Simulation summary

NbRh₂Cu intermetallic (P4/mmm), V_Cu (q = 0) defect, 32-atom cell, from the pure elements
functional: r²SCAN+SOC
ΔEf: 1.70 eV

ordered In₀.₅Ga₀.₅BN₂ (I4̄2m), V_In (q = 0) defect, 32-atom cell, from the pure elements
functional: hybrid DFT (HSE06)
remark: doubtful: it includes the strain energy of another functional's geometry
ΔEf: 3.49 eV

manganese nitride Mn₆N (C2/m), Mn_N (q = 0) defect, 28-atom cell, Mn-rich
functional: SCAN
remark: doubtful: it includes the strain energy of another functional's geometry
ΔEf: 4.98 eV

Sc₂RhZn intermetallic (Fm3̄m), Sc_Zn (q = 0) defect, 32-atom cell, from the pure elements
functional: r²SCAN+SOC
ΔEf: 1.76 eV

ordered Ta₁.₅Nb₀.₅CN (P6̄m2), Ta_Nb (q = 0) defect, 32-atom cell, from the pure elements
functional: DFT (PBEsol)
ΔEf: -0.09 eV

hafnium zirconium niobium nitride HfZr₄NbN₆ (P3m1), V_Zr (q = 0) defect (site 3 of 4), 36-atom cell, from the pure elements
functional: rMS-RPBEl
remark: doubtful: it includes the strain energy of another functional's geometry
ΔEf: 2.13 eV

ZrNi₄Cu intermetallic (F4̄3m), Cu_Zr (q = 0) defect, 24-atom cell, from the pure elements
functional: BLYP
remark: doubtful: it includes the strain energy of another functional's geometry
ΔEf: 3.10 eV

indium arsenide (P4₂/mnm), Hᵢ (q = 0) defect, 32-atom cell, In-rich
functional: PBEsol+D3
remark: doubtful: it includes the strain energy of another functional's geometry
ΔEf: 0.83 eV

titanium bismuth nitride Ti₆Bi₂N (P3̄m1), Biᵢ (q = 0) defect, 27-atom cell, from the pure elements
functional: hybrid DFT (HSE06)
remark: doubtful: it includes the strain energy of another functional's geometry
ΔEf: 4.44 eV

ordered Sr₀.₅Ca₀.₅TiN₂ (P4mm), Srᵢ (q = 0) defect, 32-atom cell, from the pure elements
functional: hybrid DFT (HSE06)
remark: doubtful: it includes the strain energy of another functional's geometry
ΔEf: 5.03 eV

Ti₃Ir₂Zn₃ intermetallic (P6̄2m), Ir_Ti (q = 0) defect, 24-atom cell, from the pure elements
functional: PET-OMAD-S (machine-learned potential)
ΔEf: 1.22 eV

MgY₃Ag₄ intermetallic (P4/mmm), V_Mg (q = 0) defect, 32-atom cell, from the pure elements
functional: hybrid DFT (HSE06)
remark: doubtful: it includes the strain energy of another functional's geometry
ΔEf: 1.85 eV

ordered Cs₁.₅Rb₀.₅Te (P4̄m2), V_Cs (q = 0) defect (site 1 of 3), 24-atom cell, from the pure elements
functional: DFT (r2SCAN)
ΔEf: 2.84 eV

SrIr₂Zn intermetallic (R3̄m), Srᵢ (q = 0) defect, 32-atom cell, from the pure elements
functional: DFT (PBEsol)
ΔEf: 0.49 eV

Mg₆RhAg₂ intermetallic (P3̄m1), Oᵢ (q = 0) defect, 36-atom cell, from the pure elements
functional: DFT (r2SCAN)
ΔEf: -4.26 eV

copper gallium aluminum oxide CuGa₄AlO₈ (F4̄3m), V_O (q = 0) defect (next to 1 Al and 3 Ga), 28-atom cell, from the pure elements
functional: DFT (r2SCAN)
ΔEf: 6.12 eV

strontium zirconium tantalum oxide Sr₂ZrTaO₆ (P1̄), V_O (q = 0) defect (site 1 of 3), 30-atom cell, from the pure elements
functional: DFT (PBEsol)
ΔEf: 6.52 eV

ordered In₀.₅Ga₀.₅Se₀.₅Te₀.₅ (P3m1), Oᵢ (q = 0) defect, 36-atom cell, from the pure elements
functional: DFT (PBEsol)
remark: doubtful: it includes the strain energy of another functional's geometry
ΔEf: -1.76 eV

Sb₂SeTe₂ (P1̄), Se_Te (q = 0) defect (site 3 of 3), 30-atom cell, from the pure elements
functional: r²SCAN+D4+SOC
remark: doubtful: it includes the strain energy of another functional's geometry
ΔEf: -0.30 eV

magnesium chromium sulfide MgCr₅S₈ (I4̄m2), Mgᵢ (q = 0) defect, 28-atom cell, from the pure elements
functional: hybrid DFT (HSE06)
remark: doubtful: it includes the strain energy of another functional's geometry
ΔEf: -0.93 eV

lead zinc sulfide Pb₃Zn₂S₅ (Cm), V_Pb (q = 0) defect (site 3 of 3), 30-atom cell, from the pure elements
functional: r²SCAN+SOC
remark: doubtful: it includes the strain energy of another functional's geometry
ΔEf: 2.44 eV

InGa6AlN8 (P3m1), neutral N vacancy (site 7 of 8), 48-atom cell, from the pure elements
functional: PET-OMat-S (machine-learned potential)
ΔEf: 2.79 eV

BaIn4Sb2 (C2/m), neutral Sb interstitial, 28-atom cell, from the pure elements
functional: DFT (r2SCAN)
remark: doubtful: it includes the strain energy of another functional's geometry
ΔEf: 1.17 eV

YNi₂GeP (I4mm), Pᵢ (q = 0) defect, 25-atom cell, from the pure elements
functional: hybrid DFT (HSE06)
remark: doubtful: it includes the strain energy of another functional's geometry
ΔEf: 3.24 eV

strontium zinc gallium germanide Sr₂ZnGa₄Ge₃ (P4̄m2), V_Ge (q = 0) defect (4-fold site), 40-atom cell, from the pure elements
functional: hybrid DFT (HSE06)
remark: doubtful: it includes the strain energy of another functional's geometry
ΔEf: 0.26 eV

ordered Hf₀.₅Ti₂.₅N₂ (P1̄), V_Ti (q = 0) defect (site 3 of 3), 30-atom cell, from the pure elements
functional: PET-OMat-S (machine-learned potential)
ΔEf: 3.11 eV

In₄Ga₃Te₆Se (P1̄), V_Te (q = 0) defect (next to 2 Ga and 4 In), 28-atom cell, from the pure elements
functional: hybrid DFT (HSE06)
remark: doubtful: it includes the strain energy of another functional's geometry
ΔEf: 0.93 eV

Mg₅Zn intermetallic (R32), Mg_Zn (q = 0) defect, 48-atom cell, Zn-rich
functional: OFR2
remark: doubtful: it includes the strain energy of another functional's geometry
ΔEf: -0.09 eV

CuRhF6 (R-3), neutral H interstitial, 32-atom cell, from the pure elements
functional: AM05
ΔEf: -1.33 eV

cesium potassium bromide CsK₂Br₃ (Immm), V_Br (q = 0) defect (site 2 of 2), 30-atom cell, from the pure elements
functional: r²SCAN+D4
ΔEf: 4.57 eV

Sc3Ag4Ge2 (P31m), neutral N interstitial, 27-atom cell, from the pure elements
functional: PET-MAD-S 1.6 (machine-learned potential)
ΔEf: -0.36 eV

magnesium yttrium sulfide MgY₂S₄ (Cmc2₁), Fᵢ (q = 0) defect, 42-atom cell, from the pure elements
functional: DFT (PBEsol)
ΔEf: -1.96 eV